crystal & symmetry & system & theory & remark & result \\
\hline
FeNi2S4 & C2/m & - & DFT-r2SCAN & doubtful & formation energy -0.47 eV atom⁻¹ \\
orthorhombic AlBAsSb & Pmm2, #25 & -1% biaxial strain parallel to (001) & DFT-PBEsol & - & mean atomic volume 20.3 Å³/atom \\
In5Zn & C2/m & - & HSE12s & doubtful: it relaxed to a cell whose proportions differ from the given one's by over 8% & calculated bandgap energy 0.00 eV \\
CaS2 & Immm & - & MACE-MPA-0 (machine-learned potential) & - & arithmetic mean of the Voigt and Reuss shear moduli 16.52 GPa; isotropic Young's modulus in the Voigt–Reuss–Hill (VRH) scheme 44.25 GPa; VRH Poisson's ratio 0.339; speed of sound (longitudinal, polycrystalline) 5.284 km/s; isotropic aggregate V$_{S}$ 2.607 km/s; Θ$_{D}$ (elastic) 303.3 K \\